First-principles data

With r²SCAN+rVV10, we obtain for single Cs adatom on a free-standing pristine InSe monolayer (where it lands) (remark: the spin state depends on the k-mesh) a Hirshfeld spin population of Cs, N↑ − N↓ of 0.01 μB and a net magnetic moment (spin) of 1 μB.